Calculated properties

| Compound | Symmetry | Case | Theory | Remark | Formation energy from the elements [eV/atom] | measured |
|---|---|---|---|---|---|---|
| PtPdCo2SiGe3 | Pm | - | DFT (PBE) | - | -0.4 | - |
| Ga4 S3 Se1 | Cm, #8 | - | SevenNet-0+D3(BJ) (machine-learned potential) | - | -0.7 | - |
| niobium tungsten selenide NbWSe₄ | Cm, #8 | 2D form, 1 layer | PET-OMAD-S (machine-learned potential) | doubtful: it includes the strain energy of another functional's geometry | -0.7 | - |
| B20 RuSi | - | - | DFT (r2SCAN) | - | -0.7 | RuSi (phase not stated): formation enthalpy -67 kJ/mol (298 K) |
| Na1 O6 Sc1 Si2 | C2/c, #15 | - | MACE-MPA-0 (machine-learned potential) | - | -3.1 | - |
| lithium tantalum niobium oxide Li₂TaNbO₆ | Amm2, #38 | - | DFT (PBE) | doubtful: it includes the strain energy of another functional's geometry | -2.5 | - |
| Al8 As1 Bi4 P3 | R3m, #160 | - | PET-MAD-S 1.6 (machine-learned potential) | - | -0.2 | - |
| AuCuIn₈ intermetallic | C222, #21 | - | PET-OMat-S (machine-learned potential) | - | -0.1 | - |
| Au₂In₄Ag₃Sn intermetallic | Amm2, #38 | - | DFT (PBEsol) | - | 0.0 | - |
| As1 I1 Mg2 | R3m, #160 | - | PET-OMAD-S (machine-learned potential) | - | -0.6 | - |
| strontium gallium nitride Sr₆GaN₅ | P6₃/mcm, #193 | - | DFT (PBEsol) | doubtful: it includes the strain energy of another functional's geometry | -0.7 | - |
| Cr1 Ge1 Te3 | R-3, #148 | - | DFT (PBEsol) | doubtful: it includes the strain energy of another functional's geometry | -0.1 | - |
| scandium zirconium titanium oxide Sc₄Zr₂TiO₁₂ | R-3, #148 | - | DFT (r2SCAN) | doubtful: it includes the strain energy of another functional's geometry | -3.7 | - |
| As2 Ga1 In4 Sb3 | Cm, #8 | - | r2SCAN+D3(BJ)-ATM | doubtful: it includes the strain energy of another functional's geometry | -0.2 | - |
| Pt2 S1 Se7 Ta2 | Pm, #6 | - | MS2 | doubtful: it includes the strain energy of another functional's geometry | -0.5 | - |
| Al3 B2 Ga2 N8 Sc1 | Cm, #8 | - | MACE-MPA-0 (machine-learned potential) | - | -1.0 | - |